Simulation summary

Crystal & Space group & Functional & Worst-axis resistivity scaling figure of merit ρ_0 × λ [×10⁻¹⁶ Ω m²] \\
\hline
Ti2GeSi3 & C2221 & r²SCAN & 14.8 \\